Computed values

crystal	space group	case	theory	remark	result
bare tetragonal W2N(001), of the β-Mo2N type	-	reaction aniline → C6H6N* + H* (by C-H scission, on the surface's metal atoms), 1.46 nm² of surface per supercell	RPBE//r²SCAN+rVV10	r2SCAN+rVV10 missed its lab check on barriers; its electronic state is in doubt; the slab has a lower form	activation energy from the adsorbed state 0.79 eV; ΔE$_{TS}$ (vs. separated reactants) -0.49 eV
amorphous SiO$_2$ film with Mo(110) top and bottom electrodes and 1.8 × 10¹⁴ cm⁻² of extra oxygen	-	Si atom (bonded to 3 O at 1.66 to 1.72 Å and 1 Mo at 2.63 Å; 2.3 Å into the amorphous SiO2 from the electrode's outer plane) in a stack	PBEsol ΔSCF on r²SCAN geometries	atoms' shifts narrowly missed their lab check; one small model of the interface; the stack has a lower, rebuilt form; the shift's zero is unsure by a few tenths of an eV; the frozen core made Si's shifts 12% too large in test molecules	Si 2p binding energy shift relative to the average in amorphous SiO$_2$ at 3 to 5.5 Å from the metal -1.47 eV; initial-state Si 2p binding-energy shift, referenced to the average in the a-SiO$_2$ at 3–5.5 Å from the metal -0.08 eV; final-state (relaxation) component of the Si 2p chemical shift referenced to the mean peak position in amorphous SiO$_2$ at 3 to 5.5 Å from the metal -1.39 eV
diamond cubic Si	Fd-3m	Pt on Si's site next to interstitial O, charge 0, Cs symmetry, local vibrational mode: the 2nd highest of 2, mostly of atoms other than the defect's O	DFT-r2SCAN	-	vibrational frequency in the harmonic approximation 601 1/cm; harmonic mode frequency ω (64-site supercell, Brillouin zone sampled at one point) 596 1/cm
gas-phase dissociative ionization e⁻ + SiMeF2 → SiMeF + F⁺ + 2 e⁻	-	-	PBE0-D3(BJ)//ωB97X-D3(BJ)	not checked against measurements	thermodynamic energy threshold E$_{thr}$ at 0 K 22.64 eV
cubic rocksalt (B1) AlN with 41.7% scandium substitution on the cation sublattice	-	cell and ions relaxed to zero stress, single Al$_{28}$Sc$_{20}$N$_{48}$ SQS cell	DFT-r2SCAN	the same calculation in r2SCAN+rVV10 missed its lab check	relative energy with respect to the wurtzite phase 127.0 meV per formula unit
reaction NiCl2* + SiCl3* → NiCl* + SiCl4* on Ni-terminated δ-Ni2Si(100) (axes b < a < c)	-	-	optB88-vdW//rev-vdW-DF2	this method puts whole depositions too far uphill	reaction energy for separately adsorbed reactants and products 0.97 eV
gallium dangling bond back-bonded to three nitrogen atoms near the interface of SiO$_2$ on polar Al$_{0.25}$Ga$_{0.75}$N faces	-	0.5 Å inside Al$_{0.25}$Ga$_{0.75}$N from interface 1, where its (0001) metal face meets SiO$_2$	DFT-HSE06	one site in one model; this method failed its lab check on Si and SiC	ε(0/-1) − E$_{VBM}$, a-SiO$_2$ 4.65 eV; E$_C$ − E$_t$ (0/-1, a-SiO$_2$) 2.82 eV
V_O point defect in a suspended SnO monolayer	-	-	rev-vdW-DF2	a further charge may be stable	ground-state charge for electron chemical potential at midgap 0.00 e
second transition state in the aqueous cleavage of the Si-O bond of SiF2-O in the ring SiF2O(SiH2O)3 (a cluster model of SiO2) by F⁻	-	3 further explicit waters, etchant at 1 mol/L, associative path; at this point: Si-O forms	ωB97M-V/SMD//B3LYP-D4	-	bond order (Wiberg) of the Si–O linkage to the departing fragment 0.62; IAO-derived charge of the silicon center 1.97 e; IAO partial charge of the leaving oxygen atom -1.00 e; Wiberg bond order of the Si–O bond being formed 0.07
InGaZnO4	P2/m	N on O's site, with its cations ordered, on the O site with 2 Ga + 2 Zn neighbours at a mean 1.99 Å, net spin 2 μB at charge +3 and 1 μB at charge +2	DD-r²SCAN + one-dimensional multiphonon theory with HSE06 coupling	one charge is never the lowest (negative U); the spin is unsure; an unsure charge correction; from an extrapolated curve; other routes probably dominate; depends on where the coupling is taken; such values missed their lab check badly, and real capture can be far faster	electron trapping cross-section at 300 K, direct multiphonon mechanism, trap charge +3 before capture 2.6e-16 cm²
gaseous TaMeCl2	-	name: dichloro(methyl)tantalum	ωB97X-D3(BJ)	a ground state's spin is unsure	zero point energy (ZPE) 1.001 eV; harmonic frequency of the softest vibrational mode 61 1/cm; highest harmonic vibrational frequency 3107 1/cm
deposition of solid Ru from gaseous Ru(PF$_3$)$_5$ and CH$_3$CH(CH$_3$)OH by Ru(PF$_3$)$_5$ + 15 CH$_3$CH(CH$_3$)OH → Ru + 15 CH$_3$C(CH$_3$)O + 5 PH$_3$ + 15 HF, with all other species gaseous	-	-	optB88-vdW//rev-vdW-DF2	this method missed its lab check, putting depositions too far uphill	ΔE$_{elec}$ of reaction 20.38 eV; ΔG$_{rxn}$ (200 °C, each gas at 1 bar) 2.80 eV; ΔG$_{rxn}$ (300 °C, each gas at 1 bar) -0.29 eV; ΔG$_{rxn}$ (400 °C, each gas at 1 bar) -3.39 eV
NiNbB	Cmcm, #63	after r2SCAN structural relaxation, unit cell with c < a < b	r²SCAN with spin–orbit coupling	-	average carrier speed at the Fermi level 3.72 ×10⁵ m/s
gas-phase reaction NiI2 → NiI + I	-	-	a collision-limit estimate on ωB97M-V//PBE0-D3(BJ) with Lindemann falloff	not checked against measurements; spin-orbit coupling is treated only roughly	common logarithm of an upper bound to k in s⁻¹ at 300 °C, N$_2$ bath gas at 100 Pa -8.5
H interstitial in an amorphous In-Zn mixed oxide (In:Zn = 1:5 by moles of metal)	-	E$_F$ at the CBM, referenced to ½H$_2$	HSE06 (relaxed in HSE06)	a learned potential made the glass; not checked against measurements	standard deviation over samples of the lowest formation energy among all sites, charge +1 0.11 eV; std. dev. over samples of E$_{form}$ at the lowest-energy site (charge -1, hydride sites only at charge -1) 0.32 eV
($\bar{1}$11)-oriented monoclinic HfO$_2$ after surface hydroxylation (2.3 × 10¹⁴ terminal and 2.3 × 10¹⁴ bridging OH groups/cm²)	-	N atom (in C6H15HfN2; bonded to 2 C and Hf, and to Hf of the surface; N-C 1.47 to 1.49 Å, N-Hf 2.16 Å, N-surface Hf 2.49 Å) of the adsorbed product of the step O-Hf(NEtMe)3* → O-Hf(NEtMe)(NMeCHMe)* + HNEtMe (earlier: Hf(NEtMe)4 binds at O-H and loses NEtMe as HNEtMe), at a coverage of 0.76/nm²	HSE06 ΔSCF on r²SCAN+rVV10 geometries	not checked against measurements; the product may have lower forms	nitrogen 1s core-level shift (CLS) from the N site with 2 C and one Hf as nearest neighbours in an isolated Hf(NEtMe)4 molecule 0.53 eV
dissociative electron ionisation of isolated Si(SiCl$_3$) (products: Si⁺, SiCl$_3$, 2 e⁻)	-	-	ωB97M-V//ωB97X-D3(BJ)	not checked against measurements	thermodynamic energy threshold E$_{thr}$ at 0 K 10.70 eV
the gas-phase dissociative ionization e⁻ + MgH(OiPr) → Mg(OiPr)⁺ (rearranged) + H + 2 e⁻	-	-	B2GP-PLYP-D3(BJ)//ωB97X-D3(BJ)	not checked against measurements	thermodynamic energy threshold E$_{thr}$ at 0 K 10.02 eV
Cl-covered Si(001)-2×1	-	reaction SiCl2(g) + Cl* → SiCl3* (insertion in a surface bond) at a surface Ge atom next to Ge, 2.36 nm² cell	RPBE//r²SCAN+rVV10	not checked against measurements	activation barrier relative to the adsorbed state 0.64 eV; relative energy of the transition state (zero = separated reactants) 0.79 eV; energy barrier of the reverse step 1.43 eV; max(E$_j$ − E$_i$) over all states i and later states j of the reaction path 0.79 eV
trivalent Ge center back-bonded to two Ge atoms and one O atom near the Ge(001)/HfO$_2$ interface	-	distance from interface 2 0.3 Å, within Ge, underside (001) face adjoining HfO$_2$	TASK	one site in one model; the same calculation in HSE06 failed its lab check on Si and SiC	effective electron correlation energy, U_eff, of the defect in charge state 0 0.44 eV
OH/NH-covered β-Si$_3$N$_4$(0001), with 6.0 OH nm⁻² and 6.0 NH nm⁻²	-	reaction O-H* + HfCp2Cl2 → O-Hf(C5H5)Cl2* + CpH (HfCp2Cl2 = dichlorobis(cyclopentadienyl)hafnium), 1.50 nm² of surface per supercell	optB88-vdW//r²SCAN+rVV10	r2SCAN+rVV10 missed its lab check on barriers; the slab has a lower form	activation energy from the adsorbed state 1.59 eV; ΔE$_{TS}$ (vs. separated reactants) 0.70 eV
first transition state in the aqueous cleavage of the Si-O bond of Si(CH3)2(CH2OC(O)(C(CH3)(=CH2)))-OCH2CH3 by OH⁻	-	3 further explicit waters, etchant at 1 mol/L, associative path; at this point: Si-O forms and H transfer	ωB97M-V/SMD//B3LYP-D4	-	bond order (Wiberg) of the Si–O linkage to the departing fragment 0.60; IAO-derived charge of the silicon center 1.50 e; IAO partial charge of the leaving oxygen atom -0.73 e; Wiberg bond order of the Si–O bond being formed 0.20
COH(ads) → CO(ads) + H(ads) on CoSi(100) with mixed Co/Si termination	-	-	optB88-vdW//rev-vdW-DF2	the same calculation in rev-vdW-DF2 missed its lab check; the saddle has no imaginary mode on a rigid slab; the saddle is mainly another motion than the bond's breaking	activation barrier relative to the adsorbed reactant 0.25 eV
NH3 adsorbed on Rh(111)	-	-	detailed balance with unit sticking on r²SCAN+rVV10//rev-vdW-DF2	the same calculation in rev-vdW-DF2 missed its lab check on binding energies; the slab's lower magnetic state isn't used	lg(k$_{des}$/s⁻¹) at T = 200 °C 3.0; lg(k$_{des}$/s⁻¹) at T = 300 °C 5.1; lg(k$_{des}$/s⁻¹) at T = 400 °C 6.5